1. Cu2AlSe2S (Cc): r²SCAN unsigned quadrupole coupling constant (QCC) of S 5.80 MHz, max. NQR freq. (S) 3.32 MHz
2. Sr2PdCu6Si (R-3m): r²SCAN unsigned quadrupole coupling constant (QCC) of Pd 186 MHz, max. NQR freq. (Pd) 55.7 MHz, V_zz at the Cu nucleus -5.14 ×10²¹ V/m², copper electric field gradient (EFG) asymmetry parameter 0.63, unsigned quadrupole coupling constant (QCC) of Cu 27.4 MHz, max. NQR freq. (Cu) 14.6 MHz
3. NbNiAs (Pnma): r²SCAN unsigned quadrupole coupling constant (QCC) of Ni 5.64 MHz, max. NQR freq. (Ni) 2.88 MHz, V_zz at the As nucleus 5.48 ×10²¹ V/m², arsenic electric field gradient (EFG) asymmetry parameter 0.01, unsigned quadrupole coupling constant (QCC) of As 41.2 MHz, max. NQR freq. (As) 20.6 MHz
4. BaZnAs2O7 (P21/c): r²SCAN unsigned quadrupole coupling constant (QCC) of Zn 17.6 MHz, max. NQR freq. (Zn) 5.10 MHz
5. C14H10Cl2N2 (P21/c): r2SCAN+rVV10 unsigned quadrupole coupling constant (QCC) of Cl 67.2 MHz, max. NQR freq. (Cl) 33.7 MHz
6. CsBeBr3 (C2/m): r2SCAN+rVV10 unsigned quadrupole coupling constant (QCC) of Be 0.273 MHz, max. NQR freq. (Be) 0.153 MHz
7. CoCrI6 (C2/c): r2SCAN+U+rVV10 unsigned quadrupole coupling constant (QCC) of Cr 0.559 MHz, max. NQR freq. (Cr) 0.291 MHz
8. Sc2Ti2Sn2N (I4/mmm): r²SCAN unsigned quadrupole coupling constant (QCC) of Ti 45.5 MHz, max. NQR freq. (Ti) 9.72 MHz, V_zz at the Sn nucleus -2.23 ×10²¹ V/m², tin electric field gradient (EFG) asymmetry parameter 0.09, V_zz at the N nucleus 1.62 ×10²¹ V/m², nitrogen electric field gradient (EFG) asymmetry parameter 0.11